Calculated properties

r2SCAN run on H interstitial near the Si(110) interface with SiO2, 0.2 Å into the Si from interface 1, bonded to 1 Si at charge +1, bonded to 1 Si at charge -1 (remark: one site in one model; a metastable level in HSE06; its depth differs with its charge; the same calculation in HSE06 missed its lab check) finished: transition level above valence band of Si (0/-1) = 0.37 eV